Simulation summary

Compound  Symmetry  System  Theory  Remark  Result
GaAl$_{3}$Zn$_{4}$Ag$_{4}$Te$_{12}$  No. 1  -  HSE06  -  heat of formation -0.50 eV per atom
Ag$_{3}$PtMg$_{2}$O$_{6}$  No. 12  -  MACE-MPA-0 (machine-learned potential)  -  heat of formation -1.25 eV per atom
(110)-oriented InPd$_{8}$ surface  No. 139  thickness t = 11.8 Å  r2SCAN  -  vacuum work function 4.95 eV
(010)-oriented Al$_{2}$In$_{3}$P$_{3}$Sb$_{2}$ surface  No. 8  thickness t = 6.3 Å  PBEsol+D3(BJ)  doubtful: it includes the strain energy of another functional's geometry  surface energy per unit area 0.93 J/m2
Co$_{2}$IrHf$_{2}$  No. 127  -  LDA  -  density of electronic states g(E) within roughly 0.2 eV on either side of the Fermi level 0.831 states/eV per atom
(110)-oriented half-Heusler SnPtSc surface  -  thickness t = 9.0 Å  r2SCAN  -  vacuum work function 3.86 eV
Fe2O3  R-3c  Ge substituting for O, 1 in 24  r2SCAN  doubtful: it includes the strain energy of another functional's geometry  energy of substitution 2.84 eV
FePt2  I41/amd  (001) surface, 17.2 Å film  r2SCAN  -  calculated bandgap energy 0.00 eV
(11-20)-oriented CuNb$_{2}$CS$_{2}$ surface  No. 156  thickness t = 10.0 Å  PBEsol  -  surface energy per unit area 1.59 J/m2
AlAuNiHf  No. 164  Ta$_\text{Hf}$, substitution level 1/8  rVV10  doubtful: it includes the strain energy of another functional's geometry  energy of substitution 1.28 eV
CuNi$_{2}$Fe$_{3}$  No. 5  -  rVV10  -  density of electronic states g(E) within roughly 0.4 eV on either side of the Fermi level 1.004 states/eV per atom; spin polarization ratio near the Fermi energy -41.09 %; largest local magnetic moment (spin contribution) 2.506 μ_B
SbS$_{2}$  No. 12  Bi$_\text{Sb}$ (site 2 of 2), substitution level 1/12  SevenNet-0+D3(BJ) (machine-learned potential)  -  energy of substitution -0.26 eV